DFT results

r2SCAN+rVV10 run on H-terminated Si(111) (one H per surface Si atom), etch step (*Si)3Si• + PF5(g) → (*Si)3SiF + PF4(g) (the dangling bond taking F from PF5), cell area 1.15 nm² (remark: this method missed its lab check on barriers; semilocal DFT tends to lower or remove radicals' barriers) finished: barrier height ΔE‡ above the adsorbed pre-reaction complex = 0.81 eV, E_TS (relative to separated reactants) = 0.60 eV, E_a,rev (from adsorbed products) = 1.09 eV, overall activation barrier including desorption (largest uphill energy difference from any state to a later one) = 0.81 eV
rev-vdW-DF2//r2SCAN+rVV10 run on GaN(0001) with H background coverage around the reaction site, reaction C2H5* + H* → C2H6(g) (recombinative desorption) at two neighbouring top atoms (Ga-C2H5 and Ga-H), fractional H surface coverage 0.75, slab supercell with 1.05 nm² surface area per side (remark: r2SCAN+rVV10 missed its lab check on barriers) finished: E_a = 2.24 eV, E_a,rev (from adsorbed products) = 0.60 eV